Calculated properties

An O atom (bonded to 1 H at 0.96 Å and 3 Zr at 2.24 to 2.50 Å; bonded to the added H; 1.8 Å into the amorphous ZrO2 from the interface) at interstitial H (charge +1; 0.9 Å into the amorphous ZrO2 from the interface) in a stack of ZrO2 on SiO2 (both amorphous) was studied in HSE06 ΔSCF (remark: atoms' shifts narrowly missed their lab check; one small model of the interface; includes a wider rearrangement of the stack), where its O 1s core-level shift with respect to the mean binding energy in the interior of a-ZrO2 without the defect equals 2.12 eV. Within DFT (LDA), BaZrO3 perovskite (2 Sc_Zr + 1 O vacancy per 8 f.u.) (minimum-energy configuration among those tried, full stress relaxation, space group 38, pseudocubic axes a ≤ b ≤ c) (remark: not checked against measurements; functionals disagree on whether it's polar; the cell is polar, so this may be a frozen ferroelectric's response; includes local shifts around the defects) is found to have a P_ion (formal charges) of 1.0 μC/cm2. Within DFT-r2SCAN, a B-on-O substitution (B_O) in MgO (charge q = 0, 2S = 3) is found to have a B off-site displacement Δr of 0.00 Å. Within DFT-PBEsol, zirconium-doped wurtzite AlN (6.25% of the cation sites) with 2.08% compensating cation vacancies ((0001) film, equibiaxial strain -1%, one SQS realization (Al44Zr3N48), lowest unconstrained path found for polarization switching in 48 f.u.) (remark: not checked against measurements) is found to have a ferroelectric switching energy barrier of 74.9 meV per formula unit.